Calculated properties

Crystal & Symmetry & Method & Result \\
\hline
SrPtZn & P4/nmm & r2SCAN & interband ε2 (0.5 eV) 47; interband ε2 (0.75 eV) 35; interband ε2 (1 eV) 23; interband ε2 (1.25 eV) 19; interband ε2 (1.5 eV) 22; interband ε2 (2 eV) 22 \\
CdTeF6 & R-3 & r2SCAN & mean Bader basin volume (Cd) 14.6 Å³; mean Bader basin volume (Te) 13.1 Å³; mean Bader basin volume (F) 16.8 Å³ \\